[r²SCAN] amorphous InGaZnO4, O atom (bonded to 2 In and 1 Zn; 3.45 Å from the defect) at interstitial H (charge +1; as a hydroxyl; nearest metals In at 2.5 Å, In at 2.7 Å, In at 2.7 Å, Ga at 2.7 Å and Ga at 2.8 Å) (remark: such values missed their lab check; a learned potential made the glass): ¹⁷O NMR quadrupolar coupling parameter C_Q = 5.61 MHz, ηQ = 0.53
[LAK on r2SCAN geometries] amorphous indium gallium zinc oxide with an atomic ratio of In:Ga:Zn = 1:1:2, O atom (bonded to 2 Ga and 2 Zn; to 2 Ga and 1 Zn without the defect; 3.24 Å from the defect) at an O vacancy (charge 0; the missing O was bonded to 1 In and 2 Ga; nearest metals Ga at 1.5 Å, Ga at 1.6 Å, In at 2.3 Å, Zn at 3.1 Å and Ga at 3.4 Å) (remark: such values missed their lab check; a learned potential made the glass): ¹⁷O NMR quadrupolar coupling parameter C_Q = 2.96 MHz